vdW-DF-cx gives hexagonal B2Pt6Y (P6/mmm) (on the lattice of CaPt6B2) a density of electronic states g(E) within roughly 0.2 eV on either side of the Fermi level of 0.279 states/eV per atom.
MEAM (force field) gives D022 Ni3V (I4/mmm) (-1.5% biaxial strain in the (001) plane) (remark: without LO-TO splitting) a maximum zone-center phonon frequency (no LO-TO splitting) of 434 cm-1.
DFT (r2SCAN) gives tetragonal Co2RuW (P4/mmm) a K0 of 312 GPa.
hybrid DFT (HSE06) gives trigonal CNSi2Ti4 (P-3m1) (remark: doubtful: it includes the strain energy of another functional's geometry) a ΔHf of -1.10 eV per atom.
r2SCAN+SOC gives Zr2InSn (P4/mmm) a density of electronic states g(E) within roughly 0.2 eV on either side of the Fermi level of 0.483 states/eV per atom and a mean Fermi speed of 5.583 10⁵ m/s.
DFT (PBEsol) gives ZnCdO2 (P4/mmm) a density of electronic states g(E) within roughly 0.4 eV on either side of the Fermi level of 0.142 states/eV per atom and a mixing enthalpy with respect to Fm-3m ZnO and Fm-3m CdO of 105.7 meV per atom.
DFT (PBEsol) predicts that orthorhombic Al4CO4 (Cmc21) (+0.75% uniaxial strain along [001]) has a lowest Γ-point phonon frequency excluding acoustic modes (imaginary reported as negative) of 150.8 cm-1.
DFT (r2SCAN) gives monoclinic MgRb2Se4Th (P2/m) a conduction-band effective mass of 0.78 m0.
DFT (r2SCAN) gives cubic InPd6Sn (Fm-3m) a ΔHf of -0.50 eV per atom.
hybrid DFT (HSE06) gives tetragonal Al3Cu3NbTa (P4mm) (+3% biaxial strain in the (001) plane) a lowest Γ-point phonon frequency excluding acoustic modes (imaginary reported as negative) of 109.7 cm-1.
MS-PBEl predicts that rhombohedral AlGaS3 (R3c) has a ΔHf of -0.74 eV per atom.
non-SCC DFTB (tight binding) predicts that hexagonal O2Si (P6322) (+0.8% uniaxial strain along [0001]) has a lowest Γ-point phonon frequency excluding acoustic modes (imaginary reported as negative) of 22.05 cm-1.
PET-OMat-S (machine-learned potential) predicts that Nb3Au (Pm-3n) has a lowest Γ-point phonon frequency excluding acoustic modes (imaginary reported as negative) of 65.86 cm-1.
vdW-DF3-opt1 gives tetragonal BiSn2Sr (P4/mmm) a density of electronic states g(E) within roughly 0.2 eV on either side of the Fermi level of 0.580 states/eV per atom.
DFT (PBEsol) predicts that orthorhombic Mg3STe2 (Imm2) has a K0 of 42 GPa.
DFT (r2SCAN) predicts that BaMgPH (P63mc) (-1% biaxial strain in the (0001) plane) has a strain energy of 1.523 meV per atom and a mean biaxial stress (tension positive) of -1.066 GPa.